First-principles data

[transition-state theory on optB88-vdW//r2SCAN+rVV10] amorphous SiO2 with 4.1 OH/nm², pentanenitrile adsorbed, lateral cell area: 1.45 nm² (remark: not checked against measurements; one patch of a glass that a learned potential made; the slab has a lower form): Arrhenius activation energy of molecular desorption (250 °C) = 1.35 eV, log10 of the rate constant of molecular desorption in s⁻¹ (150 °C) = 2.1, log10 of the rate constant of molecular desorption in s⁻¹ (250 °C) = 5.2, log10 of the rate constant of molecular desorption in s⁻¹ (350 °C) = 7.3, log10 of the rate constant of molecular desorption in s⁻¹ (450 °C) = 8.7
[HSE06 on r2SCAN geometries] amorphous InGaZnO4 of low density (4.75 g/cm³), O atom (neighbours Ga at 1.81 Å (which has 4 O), Zn at 1.92 Å (4 O), In at 2.12 Å (5 O); 3.58 Å from the defect) at an O vacancy holding one H (charge -1; as H on metal; the missing O was bonded to 2 In and 1 Ga; nearest metals Ga at 1.8 Å, In at 2.2 Å, Zn at 2.7 Å, Ga at 3.0 Å and In at 3.2 Å) (remark: such values missed their lab check; a learned potential made the glass; it may ionize in a larger cell; metals trap two of the electrons, and in HSE06 such forms are almost never as stable as charge +1): quadrupole coupling C_Q of ¹⁷O = 4.62 MHz, field-gradient asymmetry η = 0.45